DFT results

compound & space group & case & functional & remark & result \\
\hline
SiGe3S4 & Cm & - & r2SCAN+D3(BJ)-ATM & doubtful: it includes the strain energy of another functional's geometry & ΔH$_{mix}$ relative to SiS (Cmc21) and GeS (Cmc21) -0.157 meV atom⁻¹ \\
(110)-oriented MoCu surface & No. 123 & slab thickness = 9.1 Å & optB86b-vdW & doubtful: it includes the strain energy of another functional's geometry & surface energy per unit area 2.70 J m⁻² \\
Cs2NiPo2 & Immm & (100) surface, 7.9 Å film & HSE06 & - & E$_{vac}$ − E$_{VBM}$ 2.47 eV \\
Hf$_3$FeCo$_2$ & No. 164 & neutral Fe-on-Hf antisite (next to 7 Co and 1 Fe), supercell size: 36 atoms & BEEF-vdW & - & N(E) within ~0.4 eV of E$_F$ 0.675 states/eV per atom; electron spin polarization in an energy window around E$_F$ 17.96 %; cell spin magnetic moment 15.85 μB; maximum site-projected spin moment 2.978 μB \\
(010)-oriented BaSrGe$_2$ surface & No. 26 & slab thickness = 12.5 Å & r2SCAN+D3(BJ)-ATM & - & work function φ 2.51 eV \\
LaTlI & - & sheet & r2SCAN+D3(BJ)-ATM & - & E$_{vac}$ − E$_{CBM}$ 3.49 eV \\
MnGa2O4 & C2/m & (010) surface, 7.5 Å film & vdW-DF-cx & not the ground state & maximum site-projected spin moment 4.539 μB \\
(10$\bar{1}$0)-oriented LuAgTe$_2$ surface & No. 164 & slab thickness = 11.1 Å & LDA & - & computed lowest direct band-gap energy E$_{dir}$ 0.695 eV \\
CoPtZn2 & Fm-3m & (110) surface, 10.4 Å film & HSE03 & - & computed E$_{gap}$ 0.00 eV \\
Pb3SnS4 & R-3m & (10-10) surface, 3.6 Å film & r2SCAN & - & surface energy per unit area 0.43 J m⁻² \\
GaB$_3$N$_2$P$_2$ & No. 8 & - & r2SCAN+D3(BJ) & - & N(E) within ~0.4 eV of E$_F$ 0.105 states/eV per atom \\
platinum(IV) sulfide & No. 186 & sheet, thickness of 4 layers & HSE06+D3(BJ) & doubtful & E$_{vac}$ − E$_{CBM}$ 4.80 eV \\